At the rev-vdW-DF2 level, an adlayer of atomic Cl on Si-terminated IrSi(011) (axes b < a < c) (1.57 nm² cell) shows a Φ(θ = 6.4 nm⁻²) of 6.00 eV, an average Bader charge per adsorbate at a coverage of 6.4 nm⁻² of -0.62 e, a Φ(θ = 7.6 nm⁻²) of 5.96 eV, an average Bader charge per adsorbate at a coverage of 7.6 nm⁻² of -0.57 e, a Φ(θ = 8.9 nm⁻²) of 5.97 eV and an average Bader charge per adsorbate at a coverage of 8.9 nm⁻² of -0.54 e.